Calculated properties

the second transition state in the aqueous cleavage of the Ta-O bond of TaO(OH)2-OTaO(OH)2 (a cluster model of Ta2O5) by HF, no further explicit waters, etchant at 1 mol/L, a path on which the metal first binds the new group; at this point: Ta-O breaks | B3LYP-D4/C-PCM | Ta–O(leaving group) distance: 3.155 Å | imaginary frequency (absolute value): 77 cm-1
reaction of Ta(CH3)3Cl2 with HCOOH to form Ta(HCOO)(CH3)2Cl2 and CH4 in the gas phase | ωB97X-D3(BJ) | distance between the newly bonded Ta and O atoms in the first product: 2.05 Å | Mayer bond order of the new Ta-O bond in the first product: 1.04 | Hirshfeld atomic charge of tantalum in product 1: 0.70 e | newly formed H–C bond distance in product 2: 1.10 Å | Mayer bond order of the second product's new hydrogen–carbon bond: 1.00